First-principles data

Crystal, Case, Method, Remark, "Log10 of the net rate per site in s⁻¹, ignoring competing reactions (150 °C)", "Log10 of the net rate per site in s⁻¹, ignoring competing reactions (250 °C)", "Log10 of the net rate per site in s⁻¹, ignoring competing reactions (350 °C)"
amorphous SiO2 with 4.1 OH/nm², "reaction O-H* + Mo(NtBu)2(NMe2)2 → O-Mo(NtBu)2(NMe2)* + HNMe2 (Mo(NtBu)2(NMe2)2 = bis(tert-butylimido)bis(dimethylamido)molybdenum) at a full inhibitor layer of trimethoxy(propyl)silane (bound by Si(nPr)(OMe)3 + H* → SiC5H13O2* + CH4O; 2.8 per nm²), less one molecule per cell,, 1.45 nm² periodic slab, gas held at 10 Pa", transition-state theory on r2SCAN+rVV10, not checked against measurements; one patch of a glass that a learned potential made; the slab has a lower form; with estimated vibrations, -4.6, -4.9, -5.0